* ThMn3Ga2 (space group P6/mmm, #191): r2SCAN mean atomic volume 18.2 Å3/atom
* Sr2MgIrO6 (space group Fm-3m, #225): r2SCAN mean atomic volume 12.2 Å3/atom